low-density amorphous InGaZnO4 (4.75 g/cm³), O atom (bonded to 1 In, 2 Ga and 1 Zn; 3.33 Å from the defect) at interstitial H (charge -1; as H on metal; nearest metals In at 1.8 Å, Ga at 3.0 Å, Ga at 3.0 Å, In at 3.0 Å and Zn at 3.1 Å) by r2SCAN meta-GGA (remark: not checked against measurements; a learned potential made the glass; usually not the lowest form at this charge; without the cell's charged background, about 0.2 eV higher per unit of positive charge; with the core hole its sign may differ) => ΔEB(O 1s, initial state) with respect to the pristine-film O average 0.51 eV, O 1s binding energy shift without final-state effects, relative to the same atom in the absence of the defect -0.04 eV